First-principles data

missing oxygen atom in amorphous Sn-Zn oxide with an Sn-to-Zn atomic ratio of 1:1, average over 4 sites, each O site surrounded by 1 Sn + 2 Zn
functional: HSE06 hybrid DFT
remark: a learned potential made the glass; not checked against measurements
lowest single-hop barrier (charge +2, the vacancy moves): 0.53 eV